First-principles data

10^19.91 cm⁻³ Ga-doped Ge after growth at 720 °C in 10^−1 bar of hydrogen followed by an anneal at 300 °C was studied in VASP (PBEsol with hybrid band edges) (remark: in holes, at the solubility limit), where its doping limit in cm⁻³ (log10) equals 20.51.